Calculated properties

HSE06-D3//r²SCAN+rVV10 predicts that PhSH adsorbed on hydroxylated monoclinic ZrO2(-111), with 4.5 bridging OH per nm² (coverage 0.75 per nm², reacted: split into C6H5S (on Zr) and H (on O), 1 S-H bond opened) (remark: not checked against measurements; other products may be lower) has a reaction energy for chemisorption from the gas, with reaction at the surface (negative = exothermic) of -1.88 eV. transition-state theory on HSE06-D3(BJ)//r²SCAN+rVV10 predicts that PCl3 adsorbed on bare Ge(100), with buckled dimers (p(2×2)) (1.28 nm² cell, gas at 10 Pa) (remark: not checked against measurements) has a log10 θeq of the intact molecule at 250 °C, neglecting reactions of -2.9. PBEsol predicts that N at the coincidence interface of Ir(111) with N-terminated WC-type TaN(0001) (one solute atom per 1.02 nm², with TaN strained 2.7% and 2.7% to fit a 16:13 surface-cell match at 13.9° rotation) (remark: not checked against measurements; an idealized interface, with no sites tried inside the TaN) has an energy change on moving the solute from an interstitial site in bulk Ir to the most stable segregation site of -1.57 eV. harmonic transition-state theory on r²SCAN+rVV10//rev-vdW-DF2 predicts that the reaction Ru(C2H5)Cp(CO)2* + O* → Ru(C2H5)(CO)2* + cyclo[CH(O)CHCHCHCH]* on Ru(0001) (remark: the same calculation in rev-vdW-DF2 missed its lab check on barriers; only an estimate, as no saddle converged) has a lg(kf/s⁻¹) at 200 °C, site-normalised, unit coverages of -6.0, a lg(kf/s⁻¹) at 300 °C, site-normalised, unit coverages of -2.4, a lg(kf/s⁻¹) at 400 °C, site-normalised, unit coverages of 0.1 and a log10 kb (s⁻¹ per site, unit coverages) at 300 °C of -1.2. HSE06 on r²SCAN geometries predicts that an O atom (bonded to 2 Ga and 2 Zn at 1.82 to 2.41 Å) in a-InGaZnO (In:Ga:Zn = 1:3:2) (sample 2, generated by quenching, no defect introduced) (remark: such values missed their lab check; a learned potential made the glass) has a ¹⁷O quadrupole coupling C_Q (eQV_zz/h) of -4.06 MHz. r²SCAN predicts that an In atom (bonded to 6 O; 3.97 Å from the defect) at an O vacancy holding two H (charge 0; as two H on metals; the missing O was bonded to 2 In and 1 Ga; nearest metals Ga at 1.8 Å, In at 2.3 Å, In at 2.4 Å, Ga at 3.2 Å and Ga at 3.4 Å) in amorphous InGaZnO4 of low density (5.24 g/cm³) (remark: not checked against measurements; a learned potential made the glass; with the core hole its sign may differ) has a ΔEB(In 1s, initial state) with respect to the pristine-film In average of 0.05 eV and an initial-state indium 1s core-electron binding energy minus that of the same atom without the defect of 0.05 eV. optB88-vdW//rev-vdW-DF2 gives TiHCpCl2 adsorbed on Al-terminated γ-TiAl(110) (remark: the same calculation in rev-vdW-DF2 missed its lab check) an E_form using solid Ti and CH₄, HCl and H₂ gases as references of 0.18 eV. LAK on r²SCAN geometries gives an In atom (bonded to 5 O; 3.34 Å from the defect) at interstitial H (charge -1; as a hydroxyl; nearest metals In at 2.3 Å, In at 2.7 Å, Zn at 2.8 Å, In at 2.8 Å and Zn at 3.0 Å) in amorphous In-Zn mixed oxide with a molar In-to-Zn ratio of 1:1 (remark: such values missed their lab check, which had only other elements; a learned potential made the glass; it may ionize in a larger cell; metals trap two of the electrons, and in HSE06 such forms are almost never as stable as charge +1; includes a lasting rearrangement of the glass) a ¹¹⁵In quadrupolar coupling constant C_Q of 226 MHz. r²SCAN+rVV10 predicts that a periodic stack of TiO₂ and SnO₂ (110) layers sharing one rutile lattice (m = 3 and n = 1 cation layers, stress σ = 0, P1) (remark: not checked against measurements; the rutile cell can't hold a distortion that may lower it) has a mean Ti–X distance (X = bonded atom) of 1.958 Å, a minimum first-shell bond length R_min of Ti of 1.863 Å, an effective coordination number (ECN) of titanium of 5.7, a maximum Ti displacement from the ideal position of 0.17 Å, a mean Sn–X distance (X = bonded atom) of 2.019 Å and a minimum first-shell bond length R_min of Sn of 1.994 Å. LAK on r²SCAN geometries predicts that an O atom (bonded to 2 In and 1 Ga; 2.78 Å from the defect) at an O vacancy holding two H (charge +2; as one H on metal and a hydroxyl; the missing O was bonded to 3 In and 1 Zn; nearest metals In at 1.9 Å, In at 2.3 Å, Zn at 2.6 Å, In at 2.8 Å and In at 3.4 Å) in a-InGaZnO (In:Ga:Zn = 10:1:1) (remark: such values missed their lab check; a learned potential made the glass) has a ¹⁷O quadrupole coupling C_Q (eQV_zz/h) of 3.74 MHz. r²SCAN with semicore states predicts that a Zn atom (bonded to 4 O at 1.90 to 2.01 Å) in a-InGaZnO (In:Ga:Zn = 1:2:1) (sample 1, generated by quenching, no defect introduced) (remark: such values missed their lab check; a learned potential made the glass) has a C_Q(⁶⁷Zn) of 17.5 MHz. r²SCAN+rVV10 predicts that a surface O atom (bonded to Si, and to Si of the adsorbate; 0.1 Å above the adsorbate-free surface's top heavy atom) beside the adsorbed product of the step O-SiHCl2* + H2O → O-SiHCl(OH)* + HCl (earlier: SiHCl3 binds at O-H and loses Cl as HCl) on α-cristobalite SiO₂(101) surface with 4.9 single silanol groups per nm² (adsorbed at a surface density of 0.61 × 10¹⁴ per cm²) (remark: the product may have lower forms) has a bond length d(O-Si) of 1.61 Å and an O(surface)-Si(adsorbate) bond distance of 1.61 Å. HSE06 predicts that the Clᵢ-S(Si) complex in diamond cubic Si (charge 0, spin 1/2, about Cs symmetry, nucleus: Si with 4 Si at 2.34 to 2.36 Å, 3.44 Å from the atom with the most spin, mean of 2 alike) (remark: the isotropic part lacks core polarization) has a weakest principal silicon-29 hyperfine coupling of -21.9 MHz, a middle principal silicon-29 HFC value by magnitude of -24.4 MHz and a ²⁹Si A-tensor eigenvalue of greatest magnitude of -26.1 MHz. ωB97M-V//ωB97X-D3(BJ) gives the gas-phase dissociative ionization e⁻ + SiHEt3 → SiHEt2 + C2H5⁺ + 2 e⁻ (remark: not checked against measurements) a thermodynamic threshold (T = 0 K) of 11.77 eV. RPBE on rescaled r²SCAN geometries predicts that a freestanding (111) thin film (t = 0.46 nm) of cubic Al [Fm-3m] (number of atomic layers: 2, T: 300 K, transport axis: [10-1]) (remark: not checked against measurements) has a ballistic conductance per width G/W at -0.2 eV relative to the Fermi level of 10.1 G₀/nm, a ballistic conductance per width G/W at -0.1 eV relative to the Fermi level of 10.3 G₀/nm, a ballistic conductance per width G/W at +0.1 eV relative to the Fermi level of 9.89 G₀/nm and a ballistic conductance per width G/W at +0.2 eV relative to the Fermi level of 9.25 G₀/nm. rev-vdW-DF2//r²SCAN+rVV10 gives the reaction Y* + F* + H(Me2amd)(g) → Y(Me2amd)* + HF(g) (Me2amd = N,N'-dimethylacetamidinate) at a top Y atom (originally bonded to 8 F) on YF₃ (010) (A = 1.66 nm² per surface cell) (remark: not checked against measurements) a ΔE of ligand uptake of 0.73 eV. rev-vdW-DF2 predicts that H* on Rh(111) with 6.0 pre-adsorbed O* per nm² (lateral cell area: 1.01 nm²) (remark: this method missed its lab check on clean surfaces) has an E_form (ref. H₂(g)) of -0.31 eV and a ΔΔE_ads vs. clean surface (positive = weaker binding) of 0.21 eV. transition-state theory on optB88-vdW//r²SCAN+rVV10 predicts that tricarbonyl(trimethylenemethane)ruthenium adsorbed on a full inhibitor layer of trimethoxy(propyl)silane (bound by Si(nPr)(OMe)3 → SiC6H15O3* + ½ H2; 1.8 per nm²), less one molecule per cell, on bare Pt(111) (1.67 nm² cell, gas at 10 Pa) (remark: not checked against measurements; with estimated vibrations) has a log10 θeq of the intact molecule at 250 °C, neglecting reactions of 0.0. HISS gives F on O's site in amorphous In-Ga-Zn oxide (In:Ga:Zn = 1:4:1) (at an O site originally bonded to Ga at 1.83 Å, Ga at 1.92 Å, Ga at 2.15 Å, Fermi level at the conduction band minimum, against ½F2 and ½O2) (remark: a learned potential made the glass; not checked against measurements; one site in one model) an energy required to form the defect in charge state +1 of 0.39 eV and an energy required to form the defect in charge state -1 of 0.56 eV. PBEsol gives randomly distributed Ta_Hf substitutional defects in cubic HfN [Fm-3m] (c = 2.9/100 per lattice site, or 6% relative to Hf sites only) a density of states at the Fermi level of 0.28 states/(eV atom). r²SCAN predicts that a Zn atom (neighbours O at 1.94, 1.95 and 2.06 Å; nearest metal Zn at 2.85 Å; 1.8 Å from the defect) at an O vacancy (charge +1; the missing O was bonded to 1 In, 1 Ga and 2 Zn; nearest metals Ga at 1.7 Å, Zn at 1.8 Å, Zn at 2.0 Å, In at 2.6 Å and Zn at 3.3 Å) in a-InGaZnO (In:Ga:Zn = 5:1:6) (remark: a learned potential made the glass; this form is never the stable one in HSE06) has a spin-up minus spin-down s-electron count in the atomic PAW sphere of 0.025 electrons, a p-orbital spin population in the atom's PAW sphere of 0.035 electrons and a d-projected spin population within the atomic PAW sphere of 0.011 electrons. detailed balance with unit sticking on RPBE//rev-vdW-DF2 predicts that Si₂H₆/δ-Ni₂Si(100) (Ni-terminated, axes b < a < c) (remark: the same calculation in rev-vdW-DF2 missed its lab check on binding energies) has a base-10 logarithm of the desorption rate constant in s⁻¹ at 200 °C of -4.2, a base-10 logarithm of the desorption rate constant in s⁻¹ at 300 °C of -0.3 and a base-10 logarithm of the desorption rate constant in s⁻¹ at 400 °C of 2.4. r²SCAN predicts that the point defect Ta(Hf) in monoclinic HfZrO₄ [Pc] (ordered alloy, ground-state structure in each charge state) (remark: not checked against measurements) has an E(0/-) - E_VBM of 4.22 eV, a pressure coefficient of ε(0/-1) − EV of 16 meV/GPa and a rate of change with pressure of EC − ET for the (0/-1) level of -3 meV/GPa. PBEsol ΔSCF on r²SCAN geometries predicts that the Hᵢ-V(Si) complex in 4H-SiC (4H polytype, charge -3, on the Si site with 4 C at 1.88 to 1.89 Å, atom: C with 1 H at 1.10 Å and 3 Si at 1.85 to 1.87 Å, 1.1 Å from the defect) (remark: such values missed their lab check; it made C-H's shift too negative) has a carbon 1s core-electron binding energy minus its value at the same site in the defect-free lattice of -1.35 eV and a C 1s core-level binding energy shift relative to the average over C sites in the perfect crystal of -1.38 eV.